Calculated properties

Crystal & Symmetry & System & Method & Remark & Germanium-73 hyperfine tensor eigenvalue closest to zero [MHz] & Germanium-73 hyperfine tensor eigenvalue with the middle absolute value [MHz] & Principal component of A(⁷³Ge) with the largest absolute value [MHz] \\
\hline
rutile GeO2 & P42/mnm & Mn on Ge's site, charge -1, spin 2, about D2h symmetry, nucleus: Ge with 6 O at 1.87 to 1.93 Å, 3.41 Å from the atom with the most spin, mean of 4 alike & HSE06 & the isotropic part lacks core polarization & -1.02 & -1.03 & -1.29 \\